Computed values

formula	symmetry	theory	calculated band gap [eV]
Sc2TaNbGe2	P-4m2	HSEsol	0.00